Computed values

Calculations on a film of Pb (111) on TiAl-terminated antiperovskite-structured Ti$_3$AlN (001) with r2SCAN+rVV10 yield a reversible work per unit area to separate the interface into two free surfaces of 1.73 J/m2, a W$_{ad}$ (capped at 2γ_metal) of 0.93 J/m2, a Young's contact angle of 0 degrees and an interfacial separation of 2.40 Å. Calculations on B3 AlSb (110) with a rhombohedral LiCoO2 (10-14) overlayer with r2SCAN+rVV10 yield a work per unit area to separate the interface into two free surfaces of 0.74 J/m2, a shortest interatomic distance across the interface of 1.80 Å and an interfacial dipole of -0.51 eV.